Computed values

Crystal; System; Method; Remark; Result
reaction Mo(CH2CHCH2)Cp(CO)2* + H* → Mo(CH2CHCH2)(CO)2* + CpH* on Mo(110) precovered with 4.6 H per nm²; cell cross-section 1.75 nm^2; harmonic transition-state theory on RPBE//rev-vdW-DF2; "a bond is so stretched that an adsorbate may be little more than its pieces; an adsorbed state may be short-lived; the barrier may be far too high, as the path may not begin at the reactant's lowest pose; the barrier may be too low, as DFT didn't follow the whole path; DFT didn't follow the whole path; may be too fast, as any rise to the separated fragments isn't counted"; "log10 k_fwd (s⁻¹ per site, unit coverages) at 200 °C -19.6; log10 k_fwd (s⁻¹ per site, unit coverages) at 300 °C -13.8; log10 k_fwd (s⁻¹ per site, unit coverages) at 400 °C -9.8"
NO* on Si-terminated tetragonal WSi2(112); cell cross-section 1.24 nm^2; rev-vdW-DF2; "not checked against measurements; the surface itself rearranges; at best metastable in rev-vdW-DF2"; "average adsorption energy per adsorbate at a coverage of 6.4 nm⁻² (negative if bound) -2.65 eV; average adsorption energy per adsorbate at a coverage of 7.2 nm⁻² (negative if bound) -2.57 eV; average adsorption energy per adsorbate at a coverage of 9.6 nm⁻² (negative if bound) -2.18 eV"